Computed values

PBEsol gives NaLiCr2F8 [Immm, orthorhombic] (+0.8% biaxial strain in the (100) plane) a longest Cr bond length in the first coordination shell of 1.956 Å and a (100) out-of-plane strain of -0.280 %.
PBEsol predicts that Ti2CrN3 [Immm, orthorhombic] (-0.8% biaxial strain in the (001) plane) has a longest Cr bond length in the first coordination shell of 2.072 Å and a (001) out-of-plane strain of 0.600 %.
PBEsol gives CrFeB8 [P2/m] (+1.5% uniaxial strain along [100]) a longest Cr bond length in the first coordination shell of 2.247 Å and an avg. transverse strain εT of -0.253 %.
PBEsol gives MoCrO6 [Amm2, orthorhombic] (+3.6% biaxial strain in the (001) plane) a longest Cr bond length in the first coordination shell of 1.802 Å and a (001) out-of-plane strain of -3.635 %.
PBEsol gives Cr2SeTe [Amm2, orthorhombic] (-2.25% biaxial strain in the (100) plane) a longest Cr bond length in the first coordination shell of 2.795 Å and a (100) out-of-plane strain of 2.742 %.
PBE predicts that Mo7CrN8 [Cm, monoclinic] (-1% biaxial strain in the (001) plane) has a longest Cr bond length in the first coordination shell of 2.198 Å and a (001) out-of-plane strain of 0.639 %.
PBEsol gives NaCrO2 [C2/m] (-1.5% biaxial strain in the (001) plane) a longest Cr bond length in the first coordination shell of 1.994 Å and a (001) out-of-plane strain of 0.938 %.
PBEsol gives MoCr2Si6 [C222, orthorhombic] a longest Cr bond length in the first coordination shell of 2.592 Å.